Calculated properties

Crystal & Symmetry & System & Functional & Remark & Ordinary R$_H$ (B ∥ a, B → 0, 295 K) [×10⁻¹⁰ m³/C] & Ordinary Hall effect (OHE) coefficient in a weak b-axis magnetic field at 295 K (negative for electrons) [×10⁻¹⁰ m³/C] & Ordinary weak-field Hall coefficient at 295 K with the field along the c axis (negative for electron-like carriers) [×10⁻¹⁰ m³/C] & Ordinary Hall coefficient R$_0$ in the weak-field limit at 295 K, averaged over directions (negative for electron-like carriers) [×10⁻¹⁰ m³/C] \\
\hline
La2Ni2Zn & Immm & r2SCAN structure, axes a < b < c & PBEsol + Boltzmann transport with a constant relaxation time & the same calculation in r2SCAN missed its lab check on Hall coefficients for a constant mean free path; a component's sign depends on the scattering that is assumed & 2.78 & 3.38 & 4.08 & 3.41 \\